DFT results

At the r2SCAN+rVV10 level, a surface O atom (bonded to 2 H and Zr; donating an H bond to S; 0.5 Å above the adsorbate-free surface's top heavy atom) beside reacted BuSH (split into C4H9S (on Zr) and H (on O)) on OH-terminated m-ZrO2(-111) (4.5 bridging OH nm⁻²) (coverage 0.75 per nm²) (remark: other products may be lower) shows a shortest O–H bond length of 0.96 Å, a d_max(O–H) of 1.03 Å, a d_O-Zr of 2.27 Å and a H···S hydrogen-bond length (as donor) of 1.97 Å. At the r2SCAN+rVV10 level, a surface O atom (bonded to 2 H and Al; donating an H bond to O; 0.7 Å below the adsorbate-free surface's top heavy atom) beside reacted HF (split into F (on Al) and H (on O)) on amorphous Al2O3 surface at a coverage of 7.2 OH per nm² (coverage 0.90 per nm²) (remark: one small patch, and a learned potential made the glass; the surface is metastable, as it has a lower form; other products may be lower) shows a shortest O–H bond length of 0.96 Å, a d_max(O–H) of 0.99 Å, a d_O-Al of 2.01 Å and a H···O hydrogen-bond length (as donor) of 1.78 Å. At the r2SCAN+rVV10 level, a surface O atom (bonded to 2 H and Hf; donating an H bond to O; 1.0 Å below the adsorbate-free surface's top heavy atom) beside reacted HF (split into F (on Hf) and H (on O)) on amorphous HfO2 surface at a coverage of 6.7 OH per nm² (coverage 0.84 per nm²) (remark: one small patch, and a learned potential made the glass; other products may be lower) shows a shortest O–H bond length of 0.96 Å, a d_max(O–H) of 1.00 Å, a d_O-Hf of 2.32 Å and a H···O hydrogen-bond length (as donor) of 1.70 Å.